With r2SCAN+rVV10//rev-vdW-DF2, we obtain for the reaction CH3* → CH2* + H* on Co/Si-terminated CoSi(100) precovered with 6.8 CH3 per nm² (1.17 nm² cell) (remark: the same calculation in rev-vdW-DF2 missed its lab check on clean surfaces' barriers; the layer rearranges into a higher form than its reference, and a lower one may exist; the slab's lower magnetic state isn't used) an activation barrier from the adsorbed reactant of 0.44 eV and a reverse activation barrier from the separately adsorbed products of 0.13 eV. With r2SCAN+rVV10//rev-vdW-DF2, we obtain for the reaction SiCl2OC(CH3)(CHC(CH3)(O))* → acac* + SiCl2* on Co/Si-terminated CoSi2(110) (acac: acetylacetonate) (remark: the same calculation in rev-vdW-DF2 missed its lab check) an activation barrier from the adsorbed reactant of 0.54 eV. With r2SCAN+rVV10//rev-vdW-DF2, we obtain for the reaction Si2H6* → 2 SiH3* on Si-terminated PtSi(011) (axes b < a < c) precovered with 15.8 Si per nm² (1.58 nm² cell) (remark: the same calculation in rev-vdW-DF2 missed its lab check on clean surfaces' barriers; the search may have missed a lower arrangement of the layer) an activation barrier from the adsorbed reactant of 1.17 eV, an energy of the transition state relative to the gas-phase reactant of 0.76 eV and an energy of the transition state less that on the clean surface, both relative to the gas of 0.65 eV. With rev-vdW-DF2, we obtain for the reaction Ru(Me-amd)2(CO)2* → Ru(Me-amd)2(CO)* + CO* on Ru(0001) precovered with 5.0 H per nm² (1.59 nm² cell, Me-amd: N,N'-dimethylacetamidinate) (remark: this method missed its lab check on clean surfaces' barriers; the search may have missed a lower arrangement of the layer) an activation barrier from the adsorbed reactant of 0.26 eV and an energy of the transition state relative to the gas-phase reactant of -4.27 eV. With RPBE//rev-vdW-DF2, we obtain for the bond scission of adsorbed CHC(O)CC(O)O that gives CC(O)CC(O)O* and H* on iridium (100) an activation barrier from the adsorbed reactant of 1.01 eV. With optB88-vdW//rev-vdW-DF2, we obtain for the fragmentation of adsorbed Ni(C₂H₄)Cl into NiCl and C₂H₄ adspecies on Al-terminated Ni₂Al₃(10-11) (remark: the same calculation in rev-vdW-DF2 missed its lab check; a bond is so stretched that an adsorbate may be little more than its pieces; the barrier may be too low, as DFT didn't follow the whole path) an activation barrier from the adsorbed reactant of 0.67 eV. With RPBE//rev-vdW-DF2, we obtain for CH₃CCH₂(ads) → CH₂CCH₂(ads) + H(ads) on tetragonal MoSi₂(110) (Mo/Si termination) an activation barrier from the adsorbed reactant of 0.29 eV. Calculations on the reaction AlH3(N(CH3)3)* → AlH2(N(CH3)3)* + H* on Al/Co-terminated CoAl(110) precovered with 3.3 PF3 per nm² (0.91 nm² cell) with rev-vdW-DF2 (remark: this method missed its lab check on clean surfaces' barriers) yield an activation barrier from the adsorbed reactant of 0.03 eV, an energy of the transition state relative to the gas-phase reactant of -3.41 eV and an energy of the transition state less that on the clean surface, both relative to the gas of 0.00 eV. Calculations on the reaction Al(MeCp)Cl2* → AlCl2* + (MeCp)* on Al-terminated D023-ZrAl3(110) with optB88-vdW//rev-vdW-DF2 (remark: the same calculation in rev-vdW-DF2 missed its lab check) yield an activation barrier from the adsorbed reactant of 0.42 eV and an energy of the transition state relative to the gas-phase reactant of -1.97 eV. With rev-vdW-DF2, we obtain for the dissociation of adsorbed CH₃OH into adsorbed CH₃O and H on Br-precovered Mo(321) (6.3 Br atoms per nm²) (1.11 nm² cell) (remark: this method missed its lab check on clean surfaces' barriers) an activation barrier from the adsorbed reactant of 0.31 eV, a reverse activation barrier from the separately adsorbed products of 1.68 eV and an energy of the transition state less that on the clean surface, both relative to the gas of 0.28 eV. With rev-vdW-DF2, we obtain for the reaction Rh(hfac)(CO)2* → Rh(CF3C(O)CC(CF3)O)(CO)2* + H* on Rh(111) precovered with 2.5 CH3 per nm² (1.57 nm² cell, hfac: hexafluoroacetylacetonate) (remark: this method missed its lab check on clean surfaces' barriers; the search may have missed a lower arrangement of the layer) an activation barrier from the adsorbed reactant of 1.48 eV, an energy of the transition state relative to the gas-phase reactant of -1.98 eV and an energy of the transition state less that on the clean surface, both relative to the gas of 0.04 eV. With RPBE//rev-vdW-DF2, we obtain for the reaction Sc(Me-amd)3* → Sc(Me-amd)2* + Me-amd* on Al/Sc-terminated Al3Sc(111) precovered with 2.0 Me-amd per nm² (2.03 nm² cell, Me-amd: N,N'-dimethylacetamidinate) (remark: the layer rearranges into a higher form than its reference, and a lower one may exist; the reactant is unbound in this method, so this means little) an activation barrier from the adsorbed reactant of 3.11 eV. With r2SCAN+rVV10//rev-vdW-DF2, we obtain for the reaction cyclo[CCHCH2CH2CHCHCHCH]* → cyclo[CCHCH2CHCHCHCHCH]* + H* on Al/Cu-terminated θ-CuAl2(101) (remark: the same calculation in rev-vdW-DF2 missed its lab check; the barrier may be too low, as DFT didn't follow the whole path) an activation barrier from the adsorbed reactant of 1.33 eV. With rev-vdW-DF2, we obtain for the reaction CO* → C* + O* on Si/Ti-terminated Ti5Si3(0001) (remark: this method missed its lab check; the program warned about an electronic state) an activation barrier from the adsorbed reactant of 0.95 eV and an energy of the transition state relative to the gas-phase reactant of -1.67 eV. Calculations on AlH(CH₃)₂I* dissociating to Al(CH₃)₂I* + H* on Al/Cu-terminated η2-CuAl(001) (b < c < a) with optB88-vdW//rev-vdW-DF2 (remark: the same calculation in rev-vdW-DF2 missed its lab check; the barrier may be too low, as DFT didn't follow the whole path) yield an activation barrier from the adsorbed reactant of 0.98 eV. Calculations on surface decomposition of CH₂NH₂* to CH₂NH* + H* on the Al termination of NiAl(100) with r2SCAN+rVV10//rev-vdW-DF2 (remark: the same calculation in rev-vdW-DF2 missed its lab check) yield an activation barrier from the adsorbed reactant of 1.05 eV. With RPBE//rev-vdW-DF2, we obtain for the reaction Al(CH3)(Cp)* → Al(CH3)* + (Cp)* on Al/Ru-terminated RuAl(110) (remark: an adsorbate's ring lies on the surface, and has nearly left its metal) an activation barrier from the adsorbed reactant of 0.09 eV. Calculations on SiH₂Cl₂* → SiH₂Cl* + Cl* on Si-terminated tetragonal WSi₂(112) with 8.0 Cl/nm² preadsorbed (1.24 nm² cell) with r2SCAN+rVV10//rev-vdW-DF2 (remark: the same calculation in rev-vdW-DF2 missed its lab check on clean surfaces' barriers; the surface itself rearranges; the layer rearranges into a lower form than its reference; the layer has a lower arrangement that the search missed; the barrier may be too high, as the path starts above the reactants' lowest state; counts from the reactant's rearranged layer; the top may be too high, as its layer is in a higher form than the reactant's; may include a further rebuilding of the surface) yield an activation barrier from the adsorbed reactant of 2.41 eV. With r2SCAN+rVV10//rev-vdW-DF2, we obtain for the NiSi(010) surface step CH₂CN(ad) → CHCN(ad) + H(ad) (Ni/Si-terminated, cell edges b < a < c) (remark: the same calculation in rev-vdW-DF2 missed its lab check) an activation barrier from the adsorbed reactant of 1.24 eV. Calculations on SiI₃OCH(CH₃)₂* dissociation to CH₃CH(CH₃)O* and SiI₃* on the silicon-terminated (021) surface of C49-phase TiSi₂ (a < c < b setting) with optB88-vdW//rev-vdW-DF2 (remark: the same calculation in rev-vdW-DF2 missed its lab check; only an estimate, as no saddle converged; further bonds break past the saddle) yield an activation barrier from the adsorbed reactant of 0.19 eV and an energy of the transition state relative to the gas-phase reactant of -0.74 eV. With RPBE//rev-vdW-DF2, we obtain for the reaction HfCp2(NH)Cl* → HfCp2Cl* + NH* on Hf/N-terminated HfN(100) (remark: a lower path, on which other bonds change too, may exist; the barrier may be too low, as DFT didn't follow the whole path; the barrier may be far too high, as the path may not begin at the reactant's lowest pose) an activation barrier from the adsorbed reactant of 1.65 eV.